First-principles data

According to r²SCAN+U, Ta2MoO6 in P42/mnm has an in-plane (ab) electron effective mass of 1.2 m_0 and an electron effective mass along the c axis of 1.0 m_0.
At the r²SCAN+rVV10 level, C5H4CdN2O5 in P2_1/c, #14 shows an effective mass of electrons of 3.80 m_0.
At the r2SCAN level, Y4Cu2AgAl in R-3m, #166 shows a per-atom electron population of the occupied Y(4d) states of 2.2, a centroid of the occupied Y 4d PDOS (EF = 0) of -1.94 eV, a per-atom electron population of the occupied Cu(3d) states of 9.7, a centroid of the occupied Cu 3d PDOS (EF = 0) of -2.99 eV, a per-atom electron population of the occupied Ag(4d) states of 9.7 and a centroid of the occupied Ag 4d PDOS (EF = 0) of -5.52 eV.
According to r²SCAN+U, Fe4O3F5 in Pc, #7 has an average volume per atom of 11 Å³/atom.
According to r2SCAN, BaSr2Al2Sn2 in Immm, #71 has a per-atom electron population of the occupied Ba(5p) states of 6.0, a centroid of the occupied Ba 5p PDOS (EF = 0) of -13.68 eV, a per-atom electron population of the occupied Al(3p) states of 2.6, a centroid of the occupied Al 3p PDOS (EF = 0) of -2.29 eV, a per-atom electron population of the occupied Sn(5s) states of 1.5 and a centroid of the occupied Sn 5s PDOS (EF = 0) of -7.29 eV.
According to r2SCAN, Cu3Zn2 in R-3m, #166 has a real part of the relative permittivity at 633 nm of -15 and an ε2 at 633 nm of 6.8.
At the r2SCAN level, Sc6IrIn5 in Immm shows an average volume per atom of 21 Å³/atom.
According to r²SCAN with spin–orbit coupling, LiYAs2O7 in C2 has a valence-band spin splitting of 0.00 meV and a conduction-band spin splitting of 0.00 meV.
At the r2SCAN level, Ti4Nb2In3N3 in C2/c, #15 shows a per-atom electron population of the occupied In(5p) states of 2.2, a centroid of the occupied In 5p PDOS (EF = 0) of -3.42 eV, a per-atom electron population of the occupied N(2p) states of 4.1 and a centroid of the occupied N 2p PDOS (EF = 0) of -5.98 eV.
According to r2SCAN, Ca3MgAg2 in P4/mmm has a volume-normalised absorption cross-section of a small spherical particle in water over 400–700 nm of 43 μm²/μm³ and a volume-normalised absorption cross-section of a small spherical particle in water over 700–1350 nm of 6.7 μm²/μm³.
According to r2SCAN, Rh5ZnB2 in Immm, #71 has a first-neighbor distance r(Rh–B) of 2.12 Å and a first-neighbor distance r(Rh–Zn) of 2.74 Å.
At the r²SCAN+rVV10 shifted to the HSE06 gap level, Fr2AgSbI6 in Fm-3m, #225 shows a refractive index n (λ → ∞) of 2.63, a clamped-ion dielectric permittivity ε(∞) of 6.92, a refractive index at a wavelength of 589 nm of 3.74, an optical absorption edge at 1 μm⁻¹ (direct transitions only) of 2.01 eV, a calculated offset of the absorption onset above the band gap of 1.15 eV and an optical absorption edge at 10 μm⁻¹ (direct transitions only) of 2.01 eV.
According to r2SCAN, Ba2Pd2In in Fdd2, #43 has a mean Bader atomic volume of barium of 28.8 Å^3, a mean Bader atomic volume of palladium of 28.2 Å^3 and a mean Bader atomic volume of indium of 29.7 Å^3.
At the r2SCAN level, Zr5RhSb3 in P6_3/mcm, #193 shows a D(EF) of 0.87 per eV per atom.
According to r2SCAN, Ra2PtCmO6 in Fm-3m, #225 has a partial DOS of Ra 6d states at EF per eV and Ra atom of 0.13, a partial DOS of Pt 5d states at EF per eV and Pt atom of 2.73, a curium 6d projected DOS at the Fermi energy per eV per curium atom of 0.043, a curium 5f projected DOS at the Fermi energy per eV per curium atom of 1.75 and a partial DOS of O 2p states at EF per eV and O atom of 0.82.
At the r2SCAN level, Y5Rh2Zn in I4/mcm, #140 shows a (ρλ)_max (worst transport axis) of 28.2 ×10⁻¹⁶ Ω m² and a spin polarization of the current of -9 %.